Simulation summary

According to GGA-PBEsol, a single Ru adatom at an A step (with a square microfacet), with Zn in every third site of its edge, of Ru(0001) (remark: the same calculation in r2SCAN+rVV10 missed its lab check on metal adatoms; the added element's arrangement is assumed; one such structure, met by chance) has an adsorption energy from the free atom, once it has entered or rearranged the surface of -7.682 eV.

At the r2SCAN+rVV10 level, a single Cu adatom at an A-type step on Cu(111) with Bi in every other edge site (remark: this method missed its lab check on metal adatoms; the added element's arrangement is assumed; one such structure, met by chance) shows an adsorption energy from the free atom, once it has entered or rearranged the surface of -4.051 eV.